| Formula | Space group | Case | Theory | Interatomic distance d_B–C from the defect B, averaged over 3 adjacent C atoms [Å] |
|---|---|---|---|---|
| 4H-silicon carbide | P6_3mc | (Al(Si)–B(Si)) defect complex, 4H host, defect with charge -1 and Cs point-group symmetry | HSE06 at r²SCAN's lattice | 1.638 |